Relaxed structures from a DFT study of C on O's site next to Ga on Al's site in Al2O3 (R-3c)

They can include metastable forms, forms that only their symmetry keeps from distorting, and reference structures, such as a clean host or a free molecule. Many lattices were held, and may come from another functional. Learned potentials proposed many of the starting structures, and made any amorphous part.

A supercell with the defect (31 Al, 1 C, 1 Ga and 47 O atoms, charge +3, net moment 1 μB), relaxed in r2SCAN:
80
Lattice="4.7596 8.2438 0 9.5191 0 0 4.7596 -2.7479 -8.6642" pbc="T T T"
Al 9.526 -0.006 -8.447
Al 14.285 -0.008 -8.433
Al 11.881 4.141 -8.436
Ga 16.758 4.158 -8.384
O 10.445 -1.398 -7.578
O 5.699 -1.33 -7.561
O 7.885 -0.13 -7.577
O 12.631 -0.049 -7.611
O 10.254 1.473 -7.593
O 14.99 1.603 -7.588
O 8.13 2.673 -7.591
O 12.861 2.803 -7.591
O 10.254 4.011 -7.576
O 12.596 5.619 -7.594
O 17.508 5.746 -7.624
Al 7.162 1.346 -6.815
Al 11.847 1.372 -6.745
Al 9.569 5.508 -6.729
Al 14.116 5.667 -6.706
C 15.708 4.225 -6.565
Al 11.99 -1.294 -6.347
Al 9.521 2.752 -6.253
Al 7.084 -1.314 -6.244
Al 14.062 2.705 -6.223
O 6.332 3.08 -5.751
O 15.871 5.317 -5.652
O 4.039 -1.467 -5.402
O 8.782 -1.479 -5.384
O 11.171 0.083 -5.436
O 6.391 0.239 -5.426
O 8.532 1.406 -5.392
O 13.321 1.351 -5.395
O 11.17 2.623 -5.426
O 8.802 4.243 -5.412
O 13.512 4.275 -5.403
O 10.981 5.532 -5.401
Al 9.55 0.001 -4.576
Al 11.841 4.114 -4.554
Al 4.749 0.011 -4.545
Al 7.271 4.136 -4.413
Al 11.896 1.365 -4.072
Al 9.551 5.534 -4.086
Al 7.206 1.244 -3.983
Al 14.167 5.475 -3.974
O 10.245 1.237 -3.264
O 5.511 1.305 -3.297
O 7.838 2.818 -3.275
O 12.619 2.863 -3.258
O 5.699 4.135 -3.285
O 15.046 6.931 -3.309
O 8.1 -0.073 -3.226
O 3.314 0.002 -3.231
O 10.418 4.118 -3.247
O 7.896 5.39 -3.231
O 12.565 5.37 -3.209
O 10.261 7.016 -3.243
Al 4.746 2.744 -2.416
Al 9.524 2.723 -2.423
Al 7.143 6.875 -2.412
Al 11.882 6.856 -2.364
Al 4.752 0.004 -1.912
Al 9.538 -0.013 -1.919
Al 7.102 4.113 -1.88
Al 11.897 4.108 -1.91
O 1.665 -0.119 -1.096
O 6.409 -0.093 -1.081
O 4.034 1.487 -1.091
O 8.805 1.484 -1.116
O 6.207 2.74 -1.096
O 10.969 2.76 -1.069
O 4.043 4.003 -1.101
O 8.756 3.953 -1.12
O 6.437 5.61 -1.079
O 11.124 5.613 -1.055
O 13.402 6.833 -1.119
O 8.642 6.874 -1.029
Al 9.455 5.388 -0.374
Al 2.381 1.38 -0.26
Al 7.161 1.395 -0.289
Al 4.79 5.471 -0.247

A supercell with the defect (31 Al, 1 C, 1 Ga and 47 O atoms, charge +3, net moment 1 μB), relaxed in HSE06:
80
Lattice="4.7596 8.2438 0 9.5191 0 0 4.7596 -2.7479 -8.6642" pbc="T T T"
Al 9.527 -0.006 -8.446
Al 14.285 -0.008 -8.432
Al 11.88 4.141 -8.435
Ga 16.76 4.16 -8.378
O 10.445 -1.398 -7.577
O 5.7 -1.329 -7.561
O 7.885 -0.131 -7.577
O 12.631 -0.048 -7.612
O 10.254 1.473 -7.593
O 14.989 1.604 -7.587
O 8.129 2.675 -7.59
O 12.862 2.804 -7.592
O 10.254 4.011 -7.576
O 12.594 5.619 -7.595
O 17.51 5.747 -7.626
Al 7.163 1.345 -6.82
Al 11.845 1.372 -6.746
Al 9.57 5.508 -6.73
Al 14.113 5.67 -6.709
C 15.714 4.228 -6.557
Al 11.993 -1.293 -6.35
Al 9.52 2.752 -6.252
Al 7.082 -1.313 -6.242
Al 14.058 2.706 -6.222
O 6.328 3.091 -5.757
O 15.877 5.308 -5.661
O 4.04 -1.467 -5.403
O 8.782 -1.479 -5.383
O 11.172 0.082 -5.437
O 6.391 0.241 -5.425
O 8.531 1.406 -5.392
O 13.321 1.352 -5.394
O 11.171 2.622 -5.427
O 8.804 4.243 -5.411
O 13.512 4.277 -5.403
O 10.981 5.533 -5.401
Al 9.551 0 -4.577
Al 11.84 4.114 -4.555
Al 4.748 0.011 -4.545
Al 7.275 4.136 -4.409
Al 11.896 1.365 -4.07
Al 9.552 5.535 -4.085
Al 7.206 1.242 -3.982
Al 14.165 5.474 -3.969
O 10.245 1.236 -3.265
O 5.511 1.304 -3.296
O 7.838 2.817 -3.275
O 12.618 2.864 -3.258
O 5.7 4.135 -3.284
O 15.045 6.929 -3.308
O 8.1 -0.074 -3.225
O 3.314 0.002 -3.231
O 10.418 4.117 -3.248
O 7.897 5.39 -3.23
O 12.563 5.37 -3.208
O 10.261 7.016 -3.242
Al 4.746 2.743 -2.417
Al 9.524 2.722 -2.424
Al 7.143 6.875 -2.414
Al 11.881 6.856 -2.361
Al 4.753 0.003 -1.909
Al 9.537 -0.014 -1.917
Al 7.101 4.113 -1.876
Al 11.897 4.109 -1.909
O 1.664 -0.12 -1.096
O 6.409 -0.095 -1.078
O 4.034 1.487 -1.09
O 8.805 1.485 -1.117
O 6.207 2.739 -1.095
O 10.969 2.76 -1.069
O 4.043 4.002 -1.101
O 8.756 3.952 -1.12
O 6.436 5.61 -1.079
O 11.125 5.615 -1.053
O 13.4 6.834 -1.116
O 8.642 6.873 -1.029
Al 9.456 5.388 -0.377
Al 2.381 1.38 -0.261
Al 7.162 1.395 -0.292
Al 4.789 5.471 -0.247

A supercell with the defect (31 Al, 1 C, 1 Ga and 47 O atoms, charge +3, net moment 1 μB), relaxed in PBEsol:
80
Lattice="4.7596 8.2438 0 9.5191 0 0 4.7596 -2.7479 -8.6642" pbc="T T T"
Al 9.526 -0.008 -8.444
Al 14.284 -0.005 -8.43
Al 11.875 4.141 -8.435
Ga 16.75 4.158 -8.373
O 10.448 -1.403 -7.579
O 5.699 -1.328 -7.56
O 7.886 -0.133 -7.575
O 12.628 -0.05 -7.615
O 10.25 1.474 -7.592
O 14.987 1.606 -7.585
O 8.129 2.672 -7.595
O 12.858 2.803 -7.595
O 10.25 4.009 -7.575
O 12.586 5.619 -7.594
O 17.51 5.747 -7.629
Al 7.16 1.347 -6.816
Al 11.849 1.374 -6.749
Al 9.57 5.507 -6.729
Al 14.116 5.651 -6.72
C 15.713 4.222 -6.566
Al 11.987 -1.295 -6.346
Al 9.522 2.751 -6.251
Al 7.088 -1.315 -6.239
Al 14.065 2.707 -6.224
O 6.345 3.078 -5.758
O 15.88 5.308 -5.657
O 4.038 -1.472 -5.402
O 8.788 -1.486 -5.385
O 11.171 0.084 -5.437
O 6.389 0.241 -5.426
O 13.32 1.348 -5.397
O 8.529 1.408 -5.392
O 11.172 2.621 -5.426
O 8.805 4.243 -5.411
O 13.515 4.274 -5.402
O 10.983 5.532 -5.399
Al 9.548 0.002 -4.58
Al 11.842 4.114 -4.554
Al 4.748 0.009 -4.549
Al 7.275 4.135 -4.409
Al 11.895 1.365 -4.071
Al 9.553 5.534 -4.081
Al 7.203 1.246 -3.981
Al 14.17 5.477 -3.976
O 10.243 1.236 -3.265
O 5.508 1.306 -3.297
O 7.838 2.817 -3.267
O 12.617 2.865 -3.259
O 5.702 4.134 -3.288
O 15.048 6.933 -3.31
O 8.102 -0.077 -3.229
O 3.315 0.003 -3.232
O 10.419 4.118 -3.245
O 7.899 5.39 -3.223
O 12.563 5.369 -3.211
O 10.261 7.019 -3.243
Al 4.745 2.747 -2.418
Al 9.525 2.723 -2.423
Al 7.145 6.877 -2.412
Al 11.882 6.856 -2.361
Al 4.752 0.008 -1.911
Al 9.537 -0.014 -1.918
Al 7.103 4.114 -1.875
Al 11.896 4.11 -1.907
O 1.663 -0.119 -1.096
O 6.408 -0.095 -1.081
O 4.032 1.489 -1.09
O 8.806 1.485 -1.116
O 6.203 2.739 -1.096
O 10.967 2.762 -1.067
O 4.043 4.002 -1.103
O 8.757 3.951 -1.116
O 6.435 5.613 -1.079
O 11.125 5.616 -1.054
O 13.396 6.834 -1.118
O 8.639 6.88 -1.027
Al 9.456 5.395 -0.372
Al 2.378 1.381 -0.261
Al 7.161 1.395 -0.293
Al 4.785 5.473 -0.25

A supercell with the defect (31 Al, 1 C, 1 Ga and 47 O atoms, charge +3, net moment 1 μB), relaxed in RPBE:
80
Lattice="4.7596 8.2438 0 9.5191 0 0 4.7596 -2.7479 -8.6642" pbc="T T T"
Al 9.527 -0.009 -8.445
Al 14.286 -0.004 -8.429
Al 11.876 4.141 -8.436
Ga 16.741 4.156 -8.37
O 10.444 -1.407 -7.581
O 5.696 -1.328 -7.56
O 7.889 -0.131 -7.576
O 12.631 -0.045 -7.614
O 10.254 1.469 -7.593
O 14.991 1.604 -7.586
O 8.127 2.667 -7.594
O 12.857 2.804 -7.594
O 10.252 4.012 -7.576
O 12.59 5.613 -7.595
O 17.513 5.746 -7.627
Al 7.16 1.343 -6.816
Al 11.85 1.375 -6.749
Al 9.571 5.507 -6.728
Al 14.116 5.649 -6.718
C 15.704 4.222 -6.56
Al 11.987 -1.294 -6.345
Al 9.522 2.75 -6.252
Al 7.089 -1.315 -6.239
Al 14.065 2.707 -6.223
O 6.34 3.071 -5.745
O 15.876 5.316 -5.643
O 4.035 -1.469 -5.401
O 8.785 -1.482 -5.387
O 11.168 0.08 -5.437
O 6.388 0.238 -5.428
O 13.324 1.348 -5.398
O 8.534 1.406 -5.392
O 11.171 2.625 -5.427
O 8.804 4.239 -5.411
O 13.511 4.27 -5.402
O 10.987 5.532 -5.399
Al 9.547 0.002 -4.581
Al 11.841 4.114 -4.554
Al 4.749 0.009 -4.549
Al 7.276 4.135 -4.408
Al 11.895 1.364 -4.072
Al 9.553 5.534 -4.082
Al 7.203 1.247 -3.984
Al 14.172 5.477 -3.978
O 10.246 1.24 -3.265
O 5.509 1.312 -3.302
O 7.84 2.814 -3.269
O 12.619 2.861 -3.26
O 5.698 4.134 -3.287
O 15.052 6.93 -3.313
O 8.098 -0.076 -3.232
O 3.311 0.003 -3.232
O 10.415 4.118 -3.245
O 7.902 5.394 -3.224
O 12.566 5.372 -3.213
O 10.264 7.017 -3.244
Al 4.745 2.748 -2.42
Al 9.525 2.723 -2.423
Al 7.144 6.877 -2.413
Al 11.883 6.857 -2.362
Al 4.752 0.008 -1.913
Al 9.538 -0.014 -1.92
Al 7.102 4.113 -1.875
Al 11.897 4.11 -1.908
O 1.662 -0.115 -1.097
O 6.405 -0.089 -1.084
O 4.03 1.486 -1.091
O 8.805 1.481 -1.117
O 6.208 2.739 -1.096
O 10.972 2.762 -1.067
O 4.041 4.006 -1.103
O 8.755 3.955 -1.116
O 6.435 5.61 -1.079
O 11.12 5.611 -1.057
O 13.402 6.832 -1.123
O 8.646 6.882 -1.023
Al 9.454 5.395 -0.371
Al 2.379 1.381 -0.261
Al 7.163 1.395 -0.293
Al 4.786 5.473 -0.251
